Computed values

Crystal; Symmetry; Case; Theory; Remark; Theoretical smallest direct band-gap energy Eg,dir [eV]; experiment
Pb₂Nb₂O₁₅Se₄; C2/c; -; r²SCAN+D4; -; 3.06; -
defect chalcopyrite cadmium gallium sulfide; -; r2SCAN-optimized structure; HSE06 with spin-orbit coupling; -; 3.27; smallest direct gap 3.25 eV (thiogallate, 300 K, forbidden transition, optical)
EuCdGeSe4; Ama2; -; DFT-PBEsol; -; 0.13; band gap 2.25 eV (orthorhombic)
barium ruthenium oxide (Ba₄Ru₃O₁₀); Cmce; -; DFT-HSE06; -; 1.64; -
empressite (AgTe); -; -; SCAN; it relaxed far from the starting structure; 0.41; band gap 0.73 eV (orthorhombic)
AlAs (aluminium arsenide); -; r2SCAN-optimized structure; an optimally tuned hybrid with spin-orbit coupling; -; 3.08; smallest direct gap 3.1 eV (zincblende, low temperature)
Na₂O₂ (disodium peroxide); P6̄2m; -; revPBE; -; 2.21; -